Computed values

Formula, Symmetry, Case, Theory, Remark, Result
bixbyite In2O3, "Ia-3, No. 206", "molybdenum–fluorine complex (Mo(In)–F(i)), charge +1, spin 1/2, on the In site with 6 O at a mean 2.19 Å, about C1 symmetry, nucleus: In with 6 O at 2.12 to 2.25 Å, 3.37 Å from the atom with the most spin", r2SCAN on HSE06 geometries, -, quadrupole coupling eQVzz/h of ¹¹⁵In 124 MHz; net spin on the atom (in its Voronoi cell) 0.005 electrons
amorphous Ga-Zn oxide (Ga:Zn = 1:2), -, "O atom (bonded to 2 Ga and 2 Zn; 3.82 Å from the defect) at an O vacancy holding one H (charge -1; as H on metal; the missing O was bonded to 4 Zn; nearest metals Zn at 1.7 Å, Zn at 2.0 Å, Zn at 2.3 Å, Zn at 2.7 Å and Zn at 3.3 Å)", LAK on r2SCAN geometries, "such values missed their lab check; a learned potential made the glass; it may ionize in a larger cell; metals trap two of the electrons, and in HSE06 such forms are almost never as stable as charge +1; includes a lasting rearrangement of the glass", quadrupole coupling C_Q of ¹⁷O 2.81 MHz
TiB2, "P6/mmm, No. 191", lithium interstitial migration, PBEsol on r2SCAN geometries, not checked against measurements; may not be converged with the cell's size, solution energy at the highest saddle (against bulk Li) 6.63 eV
CHOH adsorbed on Ir(211) precovered with 1.6 hfac per nm², -, "1.82 nm² cell, hfac: hexafluoroacetylacetonate", rev-vdW-DF2, this method missed its lab check on clean surfaces, "formation energy (against CH4(g), H2O(g) and H2(g)) 0.39 eV"
HI* dissociation to H* + I* on I-precovered (6.5 nm⁻²) Al-terminated Al3Ta(110), -, in-plane cell area 1.4 nm², harmonic transition-state theory on r2SCAN+rVV10//rev-vdW-DF2, the same calculation in rev-vdW-DF2 missed its lab check on clean surfaces' barriers; the layer has a lower arrangement that the search missed, "log10 of the forward rate constant in s⁻¹ (200 °C) 5.2; log10 of the forward rate constant in s⁻¹ (300 °C) 6.5; log10 of the forward rate constant in s⁻¹ (400 °C) 7.4; log10 of the reaction probability per collision from the gas (300 °C, if the layer doesn't block it) -5.9"
β-Ga2O3, "C2/m, No. 12", "carbon interstitial (C(i)), charge state +4", HSE06, "rough, as a distortion around the defect is nearly unstable", stretching force constant between C and O (the nearest O) 47.4 eV/Å²; stretching force constant between C and O (the 2nd to 3rd nearest O) 30.1 eV/Å²
acid hydrolysis of the Cd–S bond in the CdS cluster model Cd(OH)(H2O)2-SH by aqueous H3O⁺, -, "reactants plus 3 explicit H2O, etchant conc. 1 M, hydrolysis route", ωB97M-V/SMD//B3LYP-D4, this method missed its lab check; includes the metal's uptake of water; the metal may hold too few waters, electronic energy of the reactant complex relative to the separated reactants -127.9 kJ/mol; electronic energy of the transition state relative to the separated reactants (2 Cd-O bonds form and Cd-S breaks) -71.9 kJ/mol; electronic energy of the product complex relative to the separated reactants -78.8 kJ/mol
"hydrogen interstitial defect in a-Sn-Zn-O, Sn/Zn = 1/2", -, -, HISS, a learned potential made the glass; not checked against measurements, "standard deviation over samples of the transition level (+1/-1, between each charge's most stable site, counting only the hydride at -1) 0.08 eV"
Ge, -, "sulfur–fluorine complex (S(Ge)–F(i)), +1 charge state, lattice parameters fixed at experimental values", r2SCAN, -, Bader charge of Ge (one atom 0.6 Å from the defect's centre) 0.45 e; Bader charge of Ge (mean over 3 atoms 2.6 Å from the defect's centre) 0.02 e; Bader charge of Ge (mean over 3 atoms 4.0 Å from the defect's centre) 0.24 e; Bader charge of Ge (mean over 3 atoms 4.1 Å from the defect's centre) 0.12 e; Bader charge of Ge (mean over 4 atoms 4.6 Å from the defect's centre) 0.00 e; Bader charge of Ge (mean over 3 atoms 4.8 Å from the defect's centre) 0.04 e
4H-SiC, P63mc, "interstitial Al, 4H polytype, charge +1, no free-carrier scattering, 1e20 defects/cm³", PBEsol (partly with r2SCAN force constants) + T-matrix and Boltzmann transport, "the same calculation in r2SCAN missed its lab check on dopants that give free carriers; the defect's scattering is probably a little low; from a small supercell, whose images affect the defect strongly", mean phonon-defect scattering rate from the force-constant change alone (2 THz) 0.37 ns⁻¹; mean phonon-defect scattering rate from the force-constant change alone (3 THz) 2.4 ns⁻¹; mean phonon-defect scattering rate from the force-constant change alone (4 THz) 13 ns⁻¹; mean phonon-defect scattering rate from the force-constant change alone (6 THz) 100 ns⁻¹; mean phonon-defect scattering rate from the force-constant change alone (8 THz) 120 ns⁻¹; mean phonon-defect scattering rate from the force-constant change alone (12 THz) 180 ns⁻¹
S adatom on Ti(0001), -, "1.9 × 10¹⁴ S atoms/cm², lowest-energy position", rev-vdW-DF2, "magnetic, but relaxed without spin", largest displacement of a host atom 0.32 Å; strain energy of the host lattice 0.28 eV
amorphous indium gallium oxide with an atomic In:Ga ratio of 3:1, -, "O atom (of a hydroxyl; neighbours In at 2.18 Å (which has 6 O), In at 2.20 Å (6 O), In at 2.24 Å (6 O); H at 1.022 Å; 1.02 Å from the defect) at interstitial H (charge +1; as a hydroxyl; nearest metals In at 2.4 Å, In at 2.4 Å, In at 2.8 Å, In at 2.9 Å and In at 2.9 Å), spectrum broadened by 1 eV, photon energies calibrated using the experimental ZnO peak", r2SCAN with a full core hole, such values missed their lab check; a learned potential made the glass, onset of the O K-edge absorption (where the cross-section reaches 0.25 Mb) 532.96 eV; centroid of the O K-edge absorption (over 528 to 548 eV) 539.81 eV; peak energy of the O K-edge absorption (1st of 2 peaks) 534.5 eV; peak energy of the O K-edge absorption (2nd of 2 peaks) 540.3 eV
baddeleyite-type HfO2, -, "tellurium-for-oxygen substitution (Te(O)), charge +1, spin 1/2, on the O site with 3 Hf at a mean 2.08 Å, about C1 symmetry, nucleus: O with 3 Hf at 2.04 to 2.29 Å, 2.63 Å from the atom with the most spin", r2SCAN on HSE06 geometries, this charge is never the stable one, quadrupole coupling eQVzz/h of ¹⁷O -0.55 MHz; net spin on the atom (in its Voronoi cell) 0.105 electrons
BN, "F-43m, No. 216", "carbon–carbon complex (C(B)–C(N)), charge 0, atom: C with 1 C at 1.50 Å and 3 B at 1.58 Å, part of the defect", PBEsol ΔSCF on r2SCAN geometries, such values missed their lab check, core-level C 1s binding-energy shift (relative to C on N's site at charge -1) 2.04 eV
tetrakis(dimethylamido)hafnium adsorbed on bare Re(0001), -, "intact molecule, surface coverage 0.95 nm^-2", rev-vdW-DF2, the same calculation in r2SCAN+rVV10 missed its lab check, adsorption energy (negative if bound) -3.33 eV
intermediate in the aqueous cleavage of the Si-Si bond of SiF3-SiH2BH3⁻ (a cluster model of boron-doped silicon) by OH⁻, -, "3 further explicit waters, etchant at 1 mol/L, associative path; at this point: adduct", ωB97M-V/SMD//B3LYP-D4, continuum solvation is poor at so high a charge, Si-Si Wiberg bond order (bond to the leaving group) 0.90; intrinsic atomic orbital charge on the central Si 1.59 e; intrinsic atomic orbital charge on the leaving Si 0.22 e; Si-O Wiberg bond order (new bond) 0.68
amorphous indium zinc oxide with an atomic In:Zn ratio of 2:1, -, "O atom (bonded to 3 In; 3.43 Å from the defect) at an O vacancy holding one H (charge -1; as H on metal; the missing O was bonded to 2 In and 2 Zn; nearest metals Zn at 1.8 Å, In at 1.8 Å, Zn at 2.3 Å, In at 2.3 Å and Zn at 3.3 Å)", LAK on r2SCAN geometries, "such values missed their lab check; a learned potential made the glass; the structure isn't a minimum in HSE06; it may ionize in a larger cell; metals trap two of the electrons, and in HSE06 such forms are almost never as stable as charge +1", quadrupole coupling C_Q of ¹⁷O 3.66 MHz
zinc-blende GaAs, F-43m, "interstitial Ru, net spin 0 μB at charge +2 and 1 μB at charge +1", r2SCAN, -, mass-weighted displacement ΔQ between the charge states (+2/+1) 2.87 amu^½ Å; largest displacement of an atom between the charge states (+2/+1) 0.13 Å
amorphous In-Ga-Zn oxide (In:Ga:Zn = 2:1:1), -, "Ga atom (with a share of the trapped electrons; neighbours O at 1.85, 1.90 and 1.90 Å; nearest metal Ga at 2.43 Å; 1.11 Å from the defect) at an O vacancy (charge 0; the missing O was bonded to 1 In and 2 Ga; nearest metals Ga at 1.1 Å, Ga at 1.7 Å, In at 2.6 Å, In at 3.0 Å and Zn at 3.3 Å)", LAK on r2SCAN geometries, such values missed their lab check; a learned potential made the glass, quadrupole coupling C_Q of ⁷¹Ga 27.1 MHz; field-gradient asymmetry η 0.68
reaction Ni(tmeda)Cl2* → Ni(tmeda)Cl* + Cl* on Al/Ni-terminated NiAl(110) precovered with 3.0 CH3CH(CH2)CH3 per nm², -, "1.64 nm² cell, tmeda: tetramethylethylenediamine", harmonic transition-state theory on optB88-vdW//rev-vdW-DF2, "the same calculation in rev-vdW-DF2 missed its lab check on clean surfaces' barriers; the barrier may be far too high, as the path may not begin at the reactant's lowest pose; may be too fast, as any rise to the separated fragments isn't counted", log10 of the forward rate constant in s⁻¹ (200 °C) 6.2; log10 of the forward rate constant in s⁻¹ (300 °C) 7.3; log10 of the forward rate constant in s⁻¹ (400 °C) 8.0
amorphous indium zinc oxide with an atomic In:Zn ratio of 1:2, -, "O atom (neighbours Zn at 2.07 Å (which has 3 O), Zn at 2.07 Å (4 O), Zn at 2.11 Å (5 O), Zn at 2.13 Å (5 O), Zn at 2.32 Å (5 O); 2.67 Å from the defect) at an O vacancy (charge 0; the missing O was bonded to 4 Zn; nearest metals Zn at 1.4 Å, Zn at 1.6 Å, Zn at 1.7 Å, Zn at 2.3 Å and Zn at 3.1 Å), spectrum broadened by 1 eV, photon energies calibrated using the experimental ZnO peak", r2SCAN with a full core hole, not checked against measurements; a learned potential made the glass, peak cross-section of the O K-edge absorption (1st of 4 peaks) 1.35 Mb; peak cross-section of the O K-edge absorption (2nd of 4 peaks) 0.71 Mb; peak cross-section of the O K-edge absorption (3rd of 4 peaks) 0.53 Mb; peak cross-section of the O K-edge absorption (4th of 4 peaks) 0.43 Mb
α-quartz SiO2, -, "phosphorus–hydrogen complex (P(Si)–H(i)), spin-polarized, total moment 0 μB at charge state 0 and 1 μB at charge state -1", HSE06, one charge is never the lowest (negative U), transition level above valence band (0/-1) 7.36 eV; transition level below conduction band (0/-1) 0.46 eV
Ta4N5, "I4/m, No. 87", "one C atom captured by the N monovacancy, lowest-energy N site, C coordinated to 5 Ta", r2SCAN, -, shortest C-Ta distance 2.08 Å; distance of C from the nearest ideal N site (a vacated one) 0.08 Å
amorphous gallium zinc oxide with an atomic Ga:Zn ratio of 5:1, -, "Ga atom (bonded to 5 O; to 4 O without the defect; 3.93 Å from the defect) at an O vacancy (charge +2; the missing O was bonded to 3 Ga; nearest metals Ga at 1.8 Å, Ga at 1.9 Å, Ga at 2.6 Å, Ga at 3.2 Å and Ga at 3.3 Å)", r2SCAN, "not checked against measurements; a learned potential made the glass; includes a lasting rearrangement of the glass; without the cell's charged background, about 0.2 eV higher per unit of positive charge; with the core hole its sign may differ", initial-state Ga 1s binding-energy shift (relative to its element's mean in the defect-free film) 0.29 eV; initial-state Ga 1s binding-energy shift (relative to the same atom without the defect) 0.32 eV
(110) face of InP with no preadsorbed species, -, "etch step *PH + HCl(g) → Cl (on 1 In) + *PH-H (HCl splitting its H-Cl bond; once the site has reacted with 1 HCl), simulation cell of 1.47 nm²", transition-state theory on HSE06-D3(BJ)//r2SCAN+rVV10, not checked against measurements; a barrierless path may exist, "log10 of the rate of crossing the barrier in s⁻¹ (from the gas at 1 Torr, per free site, 250 °C) 2.8; log10 of the rate of crossing the barrier in s⁻¹ (from the gas at 1 Torr, per free site, 600 °C) 3.0; log10 of the rate constant of crossing the barrier in s⁻¹ (from the adsorbed state, 25 °C) -1.8; log10 of the rate constant of crossing the barrier in s⁻¹ (from the adsorbed state, 250 °C) 4.6; log10 of the rate constant of crossing the barrier in s⁻¹ (from the adsorbed state, 600 °C) 8.1"
alpha-Al2O3, -, "carbon–germanium complex (C(Al)–Ge(Al)), charge +1, spin 1/2, about C3 symmetry, nucleus: Al with 6 O at 1.88 to 1.96 Å, 2.75 Å from the atom with the most spin", DD-PBE0 on HSE06 geometries, -, quadrupole coupling eQVzz/h of ²⁷Al 1.88 MHz; net spin on the atom (in its Voronoi cell) 0.011 electrons
rhombohedral InGaZnO4 (R3m) with V substituting for 11.1% of the Zn (1.4×10²¹ dopants per cm³), -, "crystalline, separate Ga and Zn layers, periodic dopants (q = 0), undoped r2SCAN cell, w/o SOC", TASK on r2SCAN geometries, not checked against measurements, mean energy of the third-lowest majority-spin V d level in the conduction band (above the valence band edge) 5.30 eV; bottom of the third-lowest majority-spin V d level in the conduction band (above the valence band edge) 5.00 eV; top of the third-lowest majority-spin V d level in the conduction band (above the valence band edge) 5.56 eV; filling of the third-lowest majority-spin V d level in the conduction band 0.0 %; share on V of the third-lowest majority-spin V d level in the conduction band 57 %
amorphous indium gallium zinc oxide with an atomic ratio of In:Ga:Zn = 2:1:3, -, "O atom (bonded to 1 In, 1 Ga and 2 Zn; to 1 Ga and 2 Zn without the defect; 2.64 Å from the defect) at two interstitial H from a split H2 (charge 0; as one H on metal and a hydroxyl; the metals nearest to either H are Zn at 1.7 Å, Zn at 1.8 Å, Zn at 2.2 Å, In at 2.6 Å and In at 2.8 Å)", r2SCAN, not checked against measurements; a learned potential made the glass; with the core hole its sign may differ, initial-state O 1s binding-energy shift (relative to its element's mean in the defect-free film) -0.01 eV; initial-state O 1s binding-energy shift (relative to the same atom without the defect) -0.18 eV
single W adatom on a free-standing pristine 1T-PtS2 monolayer, -, -, HSE06+rVV10 on r2SCAN+rVV10 geometries, "not checked against measurements; assumes that the spin changes freely; at its deepest site the atom has taken the place of one Pt, which it pushed off", barrier to pass through the sheet from its deepest site 2.05 eV
amorphous indium gallium zinc oxide with an atomic ratio of In:Ga:Zn = 4:2:3, -, "O atom (neighbours In at 2.06 Å (which has 5 O), In at 2.17 Å (6 O), Zn at 2.17 Å (5 O), In at 2.18 Å (6 O)), quenched sample no. 6, free of defects, convolved with a 1 eV broadening function, energies calibrated on the observed peak of ZnO", LAK with a full core hole on r2SCAN geometries, such values missed their lab check; a learned potential made the glass, onset of the O K-edge absorption (where the cross-section reaches 0.25 Mb) 531.53 eV; centroid of the O K-edge absorption (over 528 to 548 eV) 538.46 eV; peak energy of the O K-edge absorption (1st of 4 peaks) 533.8 eV; peak energy of the O K-edge absorption (2nd of 4 peaks) 538.2 eV; peak energy of the O K-edge absorption (3rd of 4 peaks) 540.0 eV; peak energy of the O K-edge absorption (4th of 4 peaks) 541.9 eV
Si dangling bond (backed by two Si and one O) with added SH near the interface of HfO2/SiO2 on Si(001), -, "0.5 Å deep in Si, interface 4, bottom Si(001)/SiO2 interface", HSE06, "one site in one model; the site was built around H, so may be tight; a lower structure may be missing; its depth differs with its charge; not checked against measurements", binding energy (positive if bound) relative to a free SH radical (charge 0 before and after) 3.43 eV; binding energy (positive if bound) relative to a free SH radical (Fermi level at the VBM of Si) 3.19 eV; binding energy (positive if bound) relative to a free SH radical (Fermi level at mid-gap of Si) 3.43 eV; binding energy (positive if bound) relative to a free SH radical (Fermi level at the CBM of Si) 3.40 eV
P on S's site in free-standing monolayer MoS2 (2H) under 2% biaxial compression, -, -, HSE06, such values missed their lab check, transition level above valence band (0/-1) 0.62 eV; transition level below conduction band (0/-1) 1.88 eV; transition level relative to the vacuum level (0/-1) -5.67 eV